With ωB97M-V//r²SCAN+rVV10, we obtain for MoO2Cl2 adsorbed on a full inhibitor layer of benzotriazole (bound by benzotriazole + OH* → C6H4N3* + H2O; 2.1 per nm²) on OH-terminated amorphous SiO2 (4.1 OH nm⁻²) (surface cell area 1.45 nm²) (remark: not checked against measurements; one patch of a glass that a learned potential made; the slab has a lower form) a molecular E_ads, negative for exothermic adsorption of -1.04 eV.